First-principles data

Crystal; Method; Remark; Result
cubic TaN(100) on a Sr2TiO4(001) substrate; r2SCAN+rVV10 with HSE06 band edges; this method failed a lab check: a barrier's change between two metals on one substrate; "electron barrier 0.161 eV; hole barrier 3.37 eV"
P4/nmm PrOBr(001) on Pnma CsPbBr3(010); r2SCAN+rVV10; -; "work of separation 0.276 J/m²; shortest distance across 3.15 Å; interface dipole -0.167 eV"